Calculated properties

formula; symmetry; case; functional; remark; effective mass of electrons [m_e]; experimental value
palladium diselenide; -; ultrathin sheet; WC; -; 0.66; -
InGa3Se4; P3m1; -; rev-vdW-DF2; -; 0.08; -
ZrHfSr2O6; I4/m; -; DFT-PBEsol; -; 0.66; -
Ag4FCl3; P4/mmm; (110) biaxial strain, ε = +1%; rSCAN; -; 0.31; -
SnFe2PbO6; R3; -; DFT-PBE; -; 1.04; -
ordered W0.5Mo0.5O3; P4/n; -; DFT-PBE; doubtful; 0.25; -
SnTiSr2O6; I4/m; +3% axial strain in the [001] direction; DFT-PBE; -; 0.55; -
ordered In0.5Ga0.5Se; P-6m2; -; DFT (LDA); -; 0.07; -
cubic barium zirconate; Pm-3m; -; AM05; -; 0.47; -
ordered Zn0.75Cd0.25F2; Pm-3m; -; DFT-PBEsol; -; 0.37; -
thallium bromide; F-43m; -; DFT-PBEsol; -; 0.67; TlBr (cubic, Pm-3m): electron mass 0.5 m_e (polaron)
ordered Sn0.1Si0.4Ge0.5; I-4; -1.6% axial strain in the [001] direction; GFN1-xTB (tight binding); doubtful: the gap is so narrow that the bands may be inverted; 0.33; -